Computed values

MnGa$_{3}$ in Fmmm | DFT-r2SCAN | magnetic moment per atom 0.83 Bohr magnetons per atom
CuAl$_{2}$Se$_{4}$ in P-42m, V$_{Se}^{0}$, calculated in a cell of 28 atoms | DFT-r2SCAN | mean outward relaxation of the nearest neighbours around the defect 0.670 angstrom | displacement d$_{max}$ of the most displaced host atom 0.748 angstrom
Ti$_{3}$Co$_{5}$Al$_{2}$ in P4/mmm, (110) facet, d$_{slab}$ = 4.1 Å | DFT-PBEsol | surface energy per unit area 2.07 J m-2
Mg$_{3}$Nb$_{6}$O$_{11}$ in P-3m1, Y$_{Mg}$ (6-fold site), substituted fraction x = 1/6 | DFT-r2SCAN | cell length a 6.058 angstrom | length of lattice vector c 7.608 angstrom | mean dopant–neighbour distance over the 6 closest atoms 2.219 angstrom | relative variation of the volume per atom 2.182 %